First-principles data

Formula	Space group	Case	Method	Remark	Result	lab value
AsF<sub>4</sub>	P1	at a pressure of 6 GPa	rVV10	-	lattice parameter a 4.533 Å; length of lattice vector b 4.479 Å; lattice constant c 6.283 Å; volumetric mass density 4.303 g/cm³; average nearest-neighbor distance ⟨d<sub>NN</sub>⟩ 1.764 Å; smallest first-neighbour distance of arsenic 1.729 Å	-
ZnTi<sub>2</sub>Sb<sub>3</sub>	P-4m2	-	r²SCAN	-	lattice parameter a 3.827 Å; lattice constant c 8.274 Å; volumetric mass density 7.215 g/cm³; average nearest-neighbor distance ⟨d<sub>NN</sub>⟩ 2.806 Å	-
ScLiK<sub>2</sub>I<sub>2</sub>Br<sub>4</sub>	I4/m	biaxial ε<sub>∥</sub> = +1.5%, (110) plane	r²SCAN	-	lattice parameter a 7.364 Å; lattice constant c 12.08 Å; volumetric mass density 3.568 g/cm³; average nearest-neighbor distance ⟨d<sub>NN</sub>⟩ 2.892 Å; smallest first-neighbour distance of lithium 2.681 Å; maximum first-shell Li–neighbour separation r<sub>max</sub> 3.097 Å	-
Sn<sub>4</sub>Cu<sub>2</sub>Ni	C2/m	-	r²SCAN	-	lattice parameter a 12.38 Å; length of lattice vector b 4.142 Å; lattice constant c 5.364 Å; volumetric mass density 8.275 g/cm³; average nearest-neighbor distance ⟨d<sub>NN</sub>⟩ 2.587 Å; β (conventional cell) 105.4 deg	-
Mg2ZnO3	Immm	+1.6% uniaxial strain along [001]	r²SCAN	-	lattice parameter a 2.986 Å; length of lattice vector b 4.195 Å; lattice constant c 9.101 Å; volumetric mass density 4.718 g/cm³; average nearest-neighbor distance ⟨d<sub>NN</sub>⟩ 2.098 Å; smallest first-neighbour distance of magnesium 2.098 Å	-
LaOsSi3	I4mm	-3% biaxial strain in the (001) plane	r²SCAN	-	lattice parameter a 4.154 Å; lattice constant c 10.22 Å; volumetric mass density 7.784 g/cm³; average nearest-neighbor distance ⟨d<sub>NN</sub>⟩ 2.499 Å; smallest first-neighbour distance of osmium 2.357 Å; maximum first-shell Os–neighbour separation r<sub>max</sub> 2.384 Å	-
GaAl2BP4	R3m	-1.2% biaxial strain in the (0001) plane	r²SCAN	-	lattice parameter a 3.672 Å; lattice constant c 36.92 Å; volumetric mass density 2.987 g/cm³; average nearest-neighbor distance ⟨d<sub>NN</sub>⟩ 2.203 Å; smallest first-neighbour distance of aluminum 2.299 Å; maximum first-shell Al–neighbour separation r<sub>max</sub> 2.372 Å	-
HgCdC<sub>4</sub>N<sub>4</sub>SeS<sub>3</sub>	P1	-	r²SCAN	doubtful: two programs disagree under PBEsol	lattice parameter a 4.345 Å	-
AgPbCl3	Pm	-	GGA-PBEsol	-	lattice parameter a 5.577 Å; length of lattice vector b 4.309 Å; lattice constant c 7.122 Å; volumetric mass density 4.392 g/cm³; average nearest-neighbor distance ⟨d<sub>NN</sub>⟩ 2.650 Å; average distance between each Cl atom and its closest neighbour 2.636 Å	-
SnCrO<sub>4</sub>	Cmmm	-	r²SCAN	-	lattice parameter a 6.500 Å; length of lattice vector b 6.548 Å; lattice constant c 3.053 Å; volumetric mass density 5.998 g/cm³; average nearest-neighbor distance ⟨d<sub>NN</sub>⟩ 1.940 Å; average distance d<sub>avg</sub> from Cr to the 6 nearest atoms 1.928 Å	-
ZnScGaSe3Te	P1	-	r²SCAN	-	lattice parameter a 5.908 Å; length of lattice vector b 6.045 Å; lattice constant c 6.886 Å; volumetric mass density 4.577 g/cm³; average nearest-neighbor distance ⟨d<sub>NN</sub>⟩ 2.479 Å; average distance d<sub>avg</sub> from Se to the 3 nearest atoms 2.493 Å	-
TlK<sub>2</sub>AsCl<sub>6</sub>	R3	-	HSE06	-	lattice parameter a 7.579 Å; volumetric mass density 2.939 g/cm³; average nearest-neighbor distance ⟨d<sub>NN</sub>⟩ 2.696 Å	-
Ga<sub>2</sub>CuLa<sub>3</sub>	P4/mmm	-	r²SCAN	-	lattice parameter a 3.663 Å; lattice constant c 11.63 Å; volumetric mass density 6.595 g/cm³; average nearest-neighbor distance ⟨d<sub>NN</sub>⟩ 3.216 Å; average distance d<sub>avg</sub> from Cu to the 8 nearest atoms 3.180 Å	-
ZrScN<sub>2</sub>	C2/m	-	r²SCAN	-	lattice parameter a 4.544 Å; length of lattice vector b 4.550 Å; lattice constant c 4.527 Å; volumetric mass density 5.828 g/cm³; average nearest-neighbor distance ⟨d<sub>NN</sub>⟩ 2.263 Å; average distance d<sub>avg</sub> from Sc to the 6 nearest atoms 2.270 Å	-
La4N2S3	C2/c	-	r²SCAN	-	lattice parameter a 13.00 Å; length of lattice vector b 10.13 Å; lattice constant c 6.499 Å; volumetric mass density 5.277 g/cm³; average nearest-neighbor distance ⟨d<sub>NN</sub>⟩ 2.559 Å; β (conventional cell) 90.67 deg	-
hcp calcium	P6<sub>3</sub>/mmc	-	r²SCAN	-	lattice parameter a 3.945 Å; lattice constant c 6.463 Å; volumetric mass density 1.528 g/cm³; average nearest-neighbor distance ⟨d<sub>NN</sub>⟩ 3.945 Å; average distance d<sub>avg</sub> from Ca to the 12 nearest atoms 3.949 Å	a = 3.97, c = 6.5 Å (β, hcp (A3)); Ca (α fcc, Fm-3m): density = 1550 kg/m³ (298 K)